Computed values

Si36O75H6 model of amorphous SiO2 with a 1:6 OH-to-Si ratio, one CO2 molecule, static geometry at the minimum-energy site of one simulation cell, centre 3.02 Å from the closest atom of the guest-free glass, closest contact O···O = 2.99 Å by r2SCAN+rVV10 (remark: the glass is a bond-switching model) → rigid-host harmonic frequency ω of guest mode 7 (in descending order of frequency) 80 cm-1, rigid-host harmonic frequency ω of guest mode 8 (in descending order of frequency) 60 cm-1, rigid-host harmonic frequency ω of guest mode 9 (in descending order of frequency) 60 cm-1
ZrO2 in the amorphous state, one Kr atom, at rest in the deepest energy well of a single cell, centered 2.1 Å from the closest atom of the undisturbed matrix, with a closest contact of 2.70 Å between Kr and O by r2SCAN+rVV10 (remark: a learned potential made the glass; bonds of the glass change) → highest harmonic frequency of the guest (host atoms fixed) 150 cm-1, 2nd highest harmonic vibrational wavenumber of the guest in the rigid glass 130 cm-1, 3rd highest harmonic normal-mode frequency of the gas species with the glass network fixed 110 cm-1
amorphous Si4O5N2, one H2 molecule, at one cell's bottleneck, in a ring of 7 Si, 1 N and 6 O atoms, centred 1.79 Å from the nearest atom of the undisturbed glass, closest contact H to O 2.20 Å, at the transition state by r2SCAN+rVV10 (remark: a learned potential made the glass) → highest harmonic frequency of the guest (host atoms fixed) 4490 cm-1, 2nd highest harmonic vibrational wavenumber of the guest in the rigid glass 960 cm-1, 3rd highest harmonic normal-mode frequency of the gas species with the glass network fixed 480 cm-1, rigid-host harmonic frequency ω of guest mode 4 (in descending order of frequency) 320 cm-1, rigid-host harmonic frequency ω of guest mode 5 (in descending order of frequency) 160 cm-1
C96H54 model of a-C:H at 36 at% H, one triplet O2 molecule, at rest in the deepest energy well of a single cell, centered 2.88 Å from the closest atom of the undisturbed matrix, with a closest contact of 2.67 Å between O and H by r2SCAN+rVV10 (remark: the glass is a bond-switching model; the search can miss sites where the gas takes an electron or reacts; another electronic state may be lower) → highest harmonic frequency of the guest (host atoms fixed) 1490 cm-1, 2nd highest harmonic vibrational wavenumber of the guest in the rigid glass 70 cm-1, 3rd highest harmonic normal-mode frequency of the gas species with the glass network fixed 60 cm-1, rigid-host harmonic frequency ω of guest mode 4 (in descending order of frequency) 40 cm-1, rigid-host harmonic frequency ω of guest mode 5 (in descending order of frequency) 30 cm-1
amorphous SiC:H dielectric whose H atomic fraction is 42% (represented by Si40C44H60), one HCl molecule, transition state with a closest contact of 0.96 Å between two H atoms, at the bottleneck of one cell, centered 1.48 Å from the nearest atom of the glass before insertion by r2SCAN+rVV10 (remark: the glass is a bond-switching model; for the intact gas, which may also react with the glass; the gas reacts beyond the saddle) → highest harmonic frequency of the guest (host atoms fixed) 1500 cm-1, 2nd highest harmonic vibrational wavenumber of the guest in the rigid glass 960 cm-1, 3rd highest harmonic normal-mode frequency of the gas species with the glass network fixed 660 cm-1, rigid-host harmonic frequency ω of guest mode 4 (in descending order of frequency) 340 cm-1, rigid-host harmonic frequency ω of guest mode 5 (in descending order of frequency) 210 cm-1
Si44N62H26 model of a-SiN:H with 20% hydrogen content, one Kr atom, at rest in the deepest energy well of a single cell, centered 2.15 Å from the closest atom of the undisturbed matrix, with a closest contact of 2.34 Å between Kr and H by r2SCAN+rVV10 (remark: the glass is a bond-switching model) → highest harmonic frequency of the guest (host atoms fixed) 130 cm-1, 2nd highest harmonic vibrational wavenumber of the guest in the rigid glass 120 cm-1, 3rd highest harmonic normal-mode frequency of the gas species with the glass network fixed 60 cm-1
carbon-doped oxide (SiCOH) with two CH3 for every three Si (amorphous Si27C18O45H54 model), one triplet O2 molecule, at the transition state in the bottleneck of one simulation cell, centered 1.84 Å from the nearest atom of the unperturbed glass, shortest contact O···H 2.23 Å by r2SCAN+rVV10 (remark: the glass is a bond-switching model; the search can miss sites where the gas takes an electron or reacts) → highest harmonic frequency of the guest (host atoms fixed) 1630 cm-1, 2nd highest harmonic vibrational wavenumber of the guest in the rigid glass 210 cm-1, 3rd highest harmonic normal-mode frequency of the gas species with the glass network fixed 180 cm-1, rigid-host harmonic frequency ω of guest mode 4 (in descending order of frequency) 120 cm-1, rigid-host harmonic frequency ω of guest mode 5 (in descending order of frequency) 120 cm-1
SiO2 in the amorphous state, one H2O molecule, at rest in the deepest energy well of a single cell, centered 2.82 Å from the closest atom of the undisturbed matrix, with a closest contact of 2.39 Å between H and O by r2SCAN+rVV10 (remark: a learned potential made the glass) → highest harmonic frequency of the guest (host atoms fixed) 3860 cm-1, 2nd highest harmonic vibrational wavenumber of the guest in the rigid glass 3750 cm-1, 3rd highest harmonic normal-mode frequency of the gas species with the glass network fixed 1600 cm-1, rigid-host harmonic frequency ω of guest mode 4 (in descending order of frequency) 330 cm-1, rigid-host harmonic frequency ω of guest mode 5 (in descending order of frequency) 250 cm-1, rigid-host harmonic frequency ω of guest mode 6 (in descending order of frequency) 230 cm-1